SiHI₂_ad → SiHI_ad + I_ad on RhSi(011) (MnP-type, Si-terminated, axes b < a < c); optB88-vdW//rev-vdW-DF2 (remark: not checked against measurements); reaction energy relative to isolated adsorbed species, without coadsorbate interactions -0.30 eV
the reaction CFO* → CF* + O* on Ir(111); rev-vdW-DF2 (remark: not checked against measurements); reaction energy relative to isolated adsorbed species, without coadsorbate interactions 0.00 eV
OH-terminated amorphous Al₂O₃ (7.2 OH nm⁻²), reaction [C4H9O3P]H* + Ru(EtCp)2 → [C4H9O3P]Ru(EtCp)* + EtCpH (Ru(EtCp)2 = bis(ethylcyclopentadienyl)ruthenium) at a full inhibitor layer of butylphosphonic acid (bound by BuPO3H2 + OH* → PC4H10O3* + H2O; 5.4 per nm²), 1.11 nm² of surface per supercell; HSE06-D3(BJ)//r²SCAN+rVV10 (remark: not checked against measurements; one patch of a glass that a learned potential made; the reference layer relaxed to a lower form; the separated products may be too high; the slab has a lower form); overall reaction energy, separated reactants to separated products 2.82 eV
CH₂N* → HCN* + H* on the Si-terminated CoSi₂(111) surface; r²SCAN+rVV10//rev-vdW-DF2 (remark: not checked against measurements); reaction energy relative to isolated adsorbed species, without coadsorbate interactions 0.04 eV
methylated amorphous SiO2 (a model of SiOCH), with 2.8 Si-CH3 and 1.4 OH per nm², reaction O-H* + SiMe2Cl2 → O-SiMe2Cl* + HCl (SiMe2Cl2 = dichlorodimethylsilane), 1.45 nm² cell; ωB97M-V//r²SCAN+rVV10 (remark: not checked against measurements; one patch of a glass that a learned potential made; the slab may have a lower form); energy of the adsorbed products relative to the separated reactants -0.79 eV; overall reaction energy, separated reactants to separated products -0.48 eV; by-product desorption energy 0.31 eV
scission of chemisorbed Ni(CH₂CHCH₂) into adsorbed Ni and adsorbed CH₂CHCH₂ on Si-terminated NiSi₂(111); optB88-vdW//rev-vdW-DF2 (remark: this method puts whole depositions too far uphill); reaction energy relative to isolated adsorbed species, without coadsorbate interactions 0.24 eV
CNH₂_ads → CNH_ads + H_ads on aluminum-terminated theta-phase CuAl₂(001); r²SCAN+rVV10//rev-vdW-DF2 (remark: not checked against measurements); reaction energy relative to isolated adsorbed species, without coadsorbate interactions 0.27 eV
SiClOCH(CH₃)₂* dissociation into SiOCH(CH₃)₂* and Cl* on the Si-terminated C49-TiSi₂(021) surface (a < c < b); r²SCAN+rVV10//rev-vdW-DF2 (remark: not checked against measurements); reaction energy relative to isolated adsorbed species, without coadsorbate interactions -0.62 eV
AlFI* → AlF* + I* on the Al-terminated Al₃Ta(110) surface; RPBE//rev-vdW-DF2 (remark: this method puts whole depositions too far uphill); reaction energy relative to isolated adsorbed species, without coadsorbate interactions 0.28 eV
reaction MoHCp2* → MoCp2* + H* on Mo/Si-terminated tetragonal MoSi2(110); optB88-vdW//rev-vdW-DF2 (remark: this method puts whole depositions too far uphill); reaction energy relative to isolated adsorbed species, without coadsorbate interactions 0.07 eV
otherwise H-covered diamond(111), reaction CH3* → CH2* + H* (decomposition of an adsorbed fragment; the group's H moves to a surface C atom that is two bonds from its site) at two neighbouring top atoms (C-CH3 and bare C), simulation box cross-sectional area: 0.88 nm2; HSE06-D3(BJ)//r²SCAN+rVV10 (remark: not checked against measurements); reaction energy 0.04 eV
reaction Mo((CH3)3CN)(NH3)* → Mo((CH3)3CN)* + NH3* on Mo/N-terminated β-Mo2N(001); r²SCAN+rVV10//rev-vdW-DF2 (remark: this method puts whole depositions too far uphill; the program warned about an electronic state); reaction energy relative to isolated adsorbed species, without coadsorbate interactions 0.01 eV
reaction Al(N(CH3)2)2(Me-amd)* → Al(N(CH3)2)2* + Me-amd* on Al-terminated RuAl(100), Me-amd: N,N'-dimethylacetamidinate; rev-vdW-DF2 (remark: this method puts whole depositions too far uphill); reaction energy relative to isolated adsorbed species, without coadsorbate interactions -0.25 eV
loss of one I atom from adsorbed SiI₂(CH₃)₂ to the Mo(110) surface, leaving SiI(CH₃)₂* and I*; RPBE//rev-vdW-DF2 (remark: not checked against measurements); reaction energy relative to isolated adsorbed species, without coadsorbate interactions -0.16 eV
Ta(CH$_3$O)$_3$N* + H* → Ta(CH$_3$O)$_2$N* + CH$_3$OH* on the N-terminated ε-TaN(10$\bar{1}$1) surface; rev-vdW-DF2 (remark: this method puts whole depositions too far uphill); reaction energy relative to isolated adsorbed species, without coadsorbate interactions 1.07 eV
Si(100)-2×1:H, with a single H on every dimer atom, reaction Si-H* + SiH2I2 → Si-SiH2I* + HI, 1.18 nm² of surface per supercell; ωB97M-V//r²SCAN+rVV10 (remark: not checked against measurements; other bonds change too); energy of the adsorbed products relative to the separated reactants 0.16 eV; overall reaction energy, separated reactants to separated products 0.37 eV; by-product desorption energy 0.21 eV
loss of one N atom from adsorbed NHN to the Ru(101̄1) surface, leaving NH* and N*; RPBE//rev-vdW-DF2 (remark: not checked against measurements); reaction energy relative to isolated adsorbed species, without coadsorbate interactions -1.59 eV
the reaction SiHF3* → SiF3* + H* on Rh(211); rev-vdW-DF2 (remark: not checked against measurements); reaction energy relative to isolated adsorbed species, without coadsorbate interactions -1.46 eV
stepped H-terminated 4H-SiC(0001̄) surface with bilayer-high steps, reaction H* + H* → H2(g) (recombinative desorption) at an atom of a step's edge and the lower terrace's nearest (Si-H and C-H), slab model with a 2.62 nm² lateral cell; RPBE//r²SCAN+rVV10 (remark: not checked against measurements; a state with two lone dangling bonds may have a lower, spin-polarized form); ΔE to the non-interacting products (reaction energy) 3.24 eV
the reaction CoCl2* + Zn* → CoCl* + ZnCl* on Co(0001); r²SCAN+rVV10//rev-vdW-DF2 (remark: this method puts whole depositions too far uphill); reaction energy relative to isolated adsorbed species, without coadsorbate interactions 0.13 eV
the reaction CHCHCCH* → CHCHCC* + H* on Cu(111); rev-vdW-DF2 (remark: not checked against measurements); reaction energy relative to isolated adsorbed species, without coadsorbate interactions 0.37 eV
the reaction Al(N(CH3)2)(Cp)* → Al(Cp)* + N(CH3)2* on Al/Sc-terminated Al3Sc(111); rev-vdW-DF2 (remark: this method puts whole depositions too far uphill); reaction energy relative to isolated adsorbed species, without coadsorbate interactions 0.28 eV
the reaction CCC* → C2* + C* on Al/Co-terminated CoAl(110); RPBE//rev-vdW-DF2 (remark: not checked against measurements; the program warned about an electronic state); reaction energy relative to isolated adsorbed species, without coadsorbate interactions 0.23 eV
Langmuir–Hinshelwood step Ti(C₂H₅)Br₃* + H* → TiBr₃* + C₂H₆* on the Al-terminated (110) face of γ-TiAl; RPBE//rev-vdW-DF2 (remark: this method puts whole depositions too far uphill; may include the slab's own magnetism); reaction energy relative to isolated adsorbed species, without coadsorbate interactions -0.48 eV